Calculated properties

Q: What does r2SCAN+rVV10 give for the band of the Si-H stretch of SiH bonded to three Si (3 modes per cell) at the reacting site after the step Si-H* + MoO2Cl2 → Si-MoO2Cl* + HCl on (111) face of silicon with one hydrogen atom chemisorbed on each outermost atom (in-plane cell area of 1.2 nm²) (remark: the product may have lower forms)?
A: The mean length of the bonds involved in the stretch is 1.491 angstrom and the bond-parallel Cartesian force constant k∥ between the two bonded atoms is 16.2 eV/Å².

Task: estimate the rev-vdW-DF2 result for the band of the O-H stretch of OH bonded to Hf and Si (one mode per cell) at the reacting site after the step Hf-O-H* + SiCl4 → Hf-O-SiCl3* + HCl (earlier: HfCl4 binds at O-H and loses Cl as HCl, then H2O replaces the grafted group's Cl with OH, releasing HCl (three times)) on hydroxylated α-cristobalite SiO2(101) (single silanols, 4.9 OH/nm²) (in-plane cell area of 1.6 nm²) (remark: the product may have lower forms).
Answer: mean length of the bonds involved in the stretch 0.979 angstrom

Task: estimate the DFT-PBEsol result for the band of the N-H stretch of NH bonded to Al and Hf (one mode per cell) at the reacting site after the step N-H* + Hf(NEtMe)4 → N-Hf(NEtMe)3* + HNEtMe on (10-10) surface of AlN with one NH2 group bonded to each outermost aluminum and one hydrogen atom to each outermost nitrogen (in-plane cell area of 0.9 nm²) (remark: the product may have lower forms).
Answer: mean length of the bonds involved in the stretch 1.036 angstrom

Task: estimate the r2SCAN+rVV10 result for the band of the Si-N stretch of NH bonded to Hf and Si (mixed with the motion of the slab's own bonds; one mode per cell) at the reacting site after the step N-H* + HfCp(NMe2)3 → N-Hf(C5H5)(NMe2)2* + HNMe2 on β-Si3N4(0001) with NH2 and NH coverages of 6.0 and 6.0 nm⁻² (in-plane cell area of 1.5 nm²) (remark: the product may have lower forms).
Answer: mean length of the bonds involved in the stretch 1.729 angstrom, bond-parallel Cartesian force constant k∥ between the two bonded atoms 17.1 eV/Å² and relative contribution of the named vibration to the band 47 %

Q: What does rev-vdW-DF2 give for the band of the O-C stretch of CH3 bonded to O (mixed with the rock of CH3 bonded to O; the higher in wavenumber of 2 such; one mode per cell) at the reacting site after the step O-H* + Hf(OMe)4 → O-Hf(OMe)3* + MeOH on hydroxylated m-HfO2(-111) with 2.3 terminal and 2.3 bridging OH groups per nm² (in-plane cell area of 1.3 nm²) (remark: the product may have lower forms)?
A: The mean length of the bonds involved in the stretch is 1.400 angstrom.

Q: What does DFT-PBEsol give for the band of the Ga-Cl stretch of Cl bonded to Ga (mixed with the motion of the slab's own bonds; 3 modes per cell) on GaN(0001), with three Cl for every four top Ga atoms (1.0 nm² cell) (remark: the slab has an unscreened polarization field)?
A: The mean length of the bonds involved in the stretch is 2.170 angstrom.

Q: What does DFT-PBEsol give for the band of the Ge-H stretch of GeH bonded to three Ge (4 modes per cell) at the reacting site before the step Ge-H* + Hf(NMe2)4 → Ge-Hf(NMe2)3* + HNMe2 on H-terminated Ge(100)-(2×1) (one H per dimer atom) (in-plane cell area of 1.3 nm²)?
A: The mean length of the bonds involved in the stretch is 1.549 angstrom.

Task: estimate the DFT-PBEsol result for the band of the O-H stretch of weakly hydrogen-bonded OH bonded to two Al (the lower in wavenumber of 2 such; one mode per cell) at the reacting site after the step O-H* + MoOCl4 → O-MoOCl3* + HCl on hydroxylated α-Al2O3(0001), with 15.3 bridging OH per nm² (1.4 nm² cell) (remark: the product may have lower forms).
Answer: mean length of the bonds involved in the stretch 0.989 angstrom